With r2SCAN meta-GGA, we obtain for B₃NTi₃ [Cmcm] an unscreened free-carrier plasma energy ħω_p of 2.99 eV, an unscreened plasma energy (minimum over polarisation directions) of 2.35 eV, a solar absorptance α_s (opaque) of 44 %, a luminous transmittance of a 10 nm thick film of 22 % and an average interband ε₂ between 800 and 2500 nm of 39. With r2SCAN meta-GGA, we obtain for Ga₄MgSn₃Sr₂ [P-4m2] an unscreened free-carrier plasma energy ħω_p of 4.58 eV, an unscreened plasma energy (minimum over polarisation directions) of 1.78 eV, a lowest volume plasmon energy E_p of 12.26 eV, a Q_LSP (−ε′/ε″) at 633 nm of 0.15, a solar absorptance α_s (opaque) of 37 % and a luminous transmittance of a 10 nm thick film of 19 %. With r2SCAN meta-GGA, we obtain for Mg₇Zn₅ [C2/m] an unscreened free-carrier plasma energy ħω_p of 6.26 eV, an unscreened plasma energy (minimum over polarisation directions) of 5.58 eV, a lowest volume plasmon energy E_p of 11.60 eV, a Q_LSP (−ε′/ε″) at 633 nm of 1.4, a solar absorptance α_s (opaque) of 18 % and a luminous transmittance of a 10 nm thick film of 13 %. Calculations on YRu2AlC [Cmcm] with r2SCAN meta-GGA yield an unscreened free-carrier plasma energy ħω_p of 3.56 eV, an unscreened plasma energy (minimum over polarisation directions) of 2.34 eV, a lowest volume plasmon energy E_p of 16.69 eV, a Q_LSP (−ε′/ε″) at 633 nm of 0.01, a solar absorptance α_s (opaque) of 44 % and a luminous transmittance of a 10 nm thick film of 27 %. With r2SCAN meta-GGA, we obtain for Sc2MgN [Cmcm] an unscreened free-carrier plasma energy ħω_p of 3.04 eV, an unscreened plasma energy (minimum over polarisation directions) of 1.52 eV, a lowest volume plasmon energy E_p of 12.55 eV, a Q_LSP (−ε′/ε″) at 633 nm of 0.18, a solar absorptance α_s (opaque) of 47 % and a luminous transmittance of a 10 nm thick film of 36 %. With r2SCAN meta-GGA, we obtain for Ag₄In₂Sr₃ [C2/m] an unscreened free-carrier plasma energy ħω_p of 3.22 eV, an unscreened plasma energy (minimum over polarisation directions) of 2.57 eV, a lowest volume plasmon energy E_p of 8.49 eV, a Q_LSP (−ε′/ε″) at 633 nm of 0.62, a solar absorptance α_s (opaque) of 34 % and a luminous transmittance of a 10 nm thick film of 33 %. With r²SCAN+rVV10, we obtain for SrCuBi2 [I4/mmm] an unscreened free-carrier plasma energy ħω_p of 5.06 eV, an unscreened plasma energy (minimum over polarisation directions) of 2.37 eV, a lowest volume plasmon energy E_p of 13.01 eV, a Q_LSP (−ε′/ε″) at 633 nm of 0.27, a solar absorptance α_s (opaque) of 41 % and a luminous transmittance of a 10 nm thick film of 61 %. With r2SCAN meta-GGA, we obtain for PdCu3Au7 [P3m1] an unscreened free-carrier plasma energy ħω_p of 6.44 eV, an unscreened plasma energy (minimum over polarisation directions) of 5.29 eV, a Q_LSP (−ε′/ε″) at 633 nm of 0.74, a solar absorptance α_s (opaque) of 29 %, a luminous transmittance of a 10 nm thick film of 34 % and a hyperbolic window width of 0.00 eV.